At the hybrid DFT (HSE06) level, the (v_N–Si_Al) defect complex in wurtzite AlN (μ_tot(q = -1) = 1 μB, μ_tot(q = -2) = 0 μB, q = -2 in a metastable atomic configuration) (remark: one charge is never the lowest (negative U); such energies were too low in their lab check) shows a vertical photoionization energy (electron release from charge -2) of 0.99 eV and a vertical emission energy if radiative (hole capture at charge -2) of 4.61 eV.

At the DFT (r2SCAN) level, the (Te_Si–Al_Si) defect complex in diamond cubic Si (Fd-3m) (net magnetization 0 μB (q = +1), 1 μB (q = 0)) (remark: depends on the cell's size; such energies were too low in their lab check) shows a vertical photoionization energy (electron release from charge 0) of 0.08 eV, a vertical emission energy if radiative (hole capture at charge 0) of 0.70 eV and a vertical photoionization energy (hole release from charge +1) of 0.74 eV.

At the DD-r2SCAN level, interstitial Ni in monoclinic HfO2 (P21/c) (net spin 1 μB at charge +1 and 0 μB at charge 0) (remark: a lower electronic state was found; such values missed their lab check) shows a vertical photoionization energy (electron release from charge 0) of 3.13 eV.

According to hybrid DFT (HSE06), the (v_O–Ti_Ga) defect complex in beta-Ga2O3 (C2/m) (with the Ga site 6-coordinated by O (⟨d⟩ = 2.00 Å) and the O site 3-coordinated by Ga (⟨d⟩ = 1.87 Å), net spin moment 0 μ_B at q = +1, 1 μ_B at q = 0) (remark: the pair isn't bound at some charges; such energies were too low in their lab check) has a vertical photoionization energy (electron release from charge 0) of 1.97 eV.

At the DFT (r2SCAN) level, the (H_i–Al_Zr) defect complex in ordered Hf0.5Zr0.5O2 (Pc) (μ_tot(q = -1) = 1 μB, μ_tot(q = -2) = 0 μB, q = -2 in a metastable atomic configuration) (remark: one charge is never the lowest (negative U); one charge would lose its carrier to a band; such energies were too low in their lab check) shows a vertical photoionization energy (electron release from charge -2) of 0.60 eV.

According to hybrid DFT (HSE06), the point defect Cl_S in tungstenite (WS2) (P6_3/mmc) (net magnetization 0 μB (q = +1), 1 μB (q = 0)) (remark: such energies were too low in their lab check) has a vertical photoionization energy (electron release from charge 0) of 0.84 eV and a vertical emission energy if radiative (hole capture at charge 0) of 0.67 eV.

According to hybrid DFT (HSE06), the point defect Sn_Mg in rock-salt MgO (net magnetization 0 μB (q = +2), 1 μB (q = +1)) (remark: one charge is never the lowest (negative U); such energies were too low in their lab check) has a vertical photoionization energy (electron release from charge +1) of 3.56 eV and a vertical emission energy if radiative (hole capture at charge +1) of 2.98 eV.

According to HISS, the point defect Co_La in hexagonal La2O3 (P-3m1) (net magnetization 6 μB (q = +2), 5 μB (q = +1)) (remark: the same atoms are lower as another defect; the spin is unsure; a lower electronic state was found; the host also self-traps holes; such values missed their lab check) has a vertical photoionization energy (hole release from charge +2) of 2.42 eV.

At the HISS level, the (Ti_Si–C_Si) defect complex in beta-Si3N4 (μ_tot(q = -1) = 1 μB, μ_tot(q = -2) = 0 μB, q = -2 in a metastable atomic configuration) (remark: it has rearranged away from the named sites; a lower electronic state was found; such values missed their lab check) shows a vertical photoionization energy (electron release from charge -2) of 3.74 eV and a vertical emission energy if radiative (hole capture at charge -2) of 2.88 eV.

At the DFT (r2SCAN) level, Rh on Ti's site in rutile TiO2 (P42/mnm) (net spin 3 μB at charge +2 and 2 μB at charge +1) (remark: depends on the cell's size; the host also self-traps holes; such energies were too low in their lab check) shows a vertical photoionization energy (hole release from charge +2) of 0.70 eV.

At the hybrid DFT (HSE06) level, the (Mn_Ga–F_N) defect complex in wurtzite GaN (P6_3mc) (net magnetization 4 μB (q = 0), 5 μB (q = -1)) (remark: one charge is never the lowest (negative U); may be a broken-symmetry spin state; it has rearranged away from the named sites; such energies were too low in their lab check) shows a vertical photoionization energy (electron release from charge -1) of 1.57 eV and a vertical emission energy if radiative (hole capture at charge -1) of 1.64 eV.

According to HISS, the point defect N_O in rutile SnO2 (P4_2/mnm) (net magnetization 1 μB (q = 0), 0 μB (q = -1)) (remark: such values missed their lab check) has a vertical photoionization energy (electron release from charge -1) of 1.91 eV and a vertical emission energy if radiative (hole capture at charge -1) of 2.14 eV.